| crystal | symmetry | system | theory | remark | result | lab value |
|---|---|---|---|---|---|---|
| orthorhombic ScNbO<sub>4</sub> (scandium niobate) | Cmmm | - | r2SCAN | - | lowest optical-branch frequency at the BZ center (negative for an imaginary mode) -126.6 cm^-1 | - |
| InAlCl6 | C2 | - | PET-MAD-S 1.6+D3(BJ) (machine-learned potential) | - | lowest optical-branch frequency at the BZ center (negative for an imaginary mode) 83.48 cm^-1 | - |
| monoclinic Sr<sub>2</sub>AuAsO<sub>6</sub> | C2/m | - | PBEsol | - | lowest optical-branch frequency at the BZ center (negative for an imaginary mode) 117.8 cm^-1; average electronic part of the relative permittivity 5.429; directionally averaged long-wavelength refractive index 2.330 | - |
| hexagonal SrLiBi | P-6m2 | - | PBEsol | - | lowest optical-branch frequency at the BZ center (negative for an imaginary mode) 74.81 cm^-1 | - |
| orthorhombic TiMoCo | Imm2 | - | PBEsol | - | lowest optical-branch frequency at the BZ center (negative for an imaginary mode) 159.6 cm^-1 | - |
| tetragonal VAg<sub>6</sub>In | P4/mmm | - | HSE06 | not the ground state | lowest optical-branch frequency at the BZ center (negative for an imaginary mode) -58.86 cm^-1 | - |
| trigonal La<sub>2</sub>Y<sub>3</sub>LuO<sub>9</sub> | P3m1 | - | SevenNet-0 (machine-learned potential) | - | lowest optical-branch frequency at the BZ center (negative for an imaginary mode) 45.69 cm^-1 | - |
| rhombohedral MgSn<sub>3</sub>C<sub>4</sub>N<sub>8</sub> | R-3m | - | HSE06 | - | lowest optical-branch frequency at the BZ center (negative for an imaginary mode) -168.3 cm^-1 | - |
| CsLaCdSe3 | Cmcm | - | PBEsol | - | lowest optical-branch frequency at the BZ center (negative for an imaginary mode) 26.73 cm^-1 | - |
| halite (sodium chloride) | - | ε<sub>biax</sub> = +1.5% in the (110) plane | PBEsol | - | lowest optical-branch frequency at the BZ center (negative for an imaginary mode) 146.1 cm^-1; average electronic part of the relative permittivity 2.551; directionally averaged long-wavelength refractive index 1.597 | unstrained NaCl (Fm-3m): refractive index 1.55 (average index); unstrained NaCl (cubic, Fm-3m): electronic permittivity 2.25 |
| Ta4CO2N | P4/mmm | - | MACE-MPA-0 (machine-learned potential) | doubtful: it relaxed to a cell whose proportions differ from the given one's by over 8% | lowest optical-branch frequency at the BZ center (negative for an imaginary mode) 28.32 cm^-1 | - |
| orthorhombic Hf<sub>2</sub>Si<sub>2</sub>CGe<sub>3</sub> | Cmm2 | - | PET-OMAD-S (machine-learned potential) | - | lowest optical-branch frequency at the BZ center (negative for an imaginary mode) -52.77 cm^-1 | - |